Compound & Case & Theory & Remark & Mean Born effective charge of Ca along a [e] & Mean Born effective charge of Ca along b [e] & Mean Born effective charge of Ca along c [e] & Mean Born effective charge of Ti along a [e] & Mean Born effective charge of Ti along b [e] & Mean Born effective charge of Ti along c [e] \\
\hline
perovskite CaTiO3 with 2 Er for Ti and 1 O vacancy in 8 formula units & lowest arrangement found, stress-free, space group P1, pseudocubic axes a ≤ b ≤ c & PBEsol on r²SCAN+rVV10 geometries & not checked against measurements & 2.45 & 2.44 & 2.51 & 5.69 & 5.47 & 4.76 \\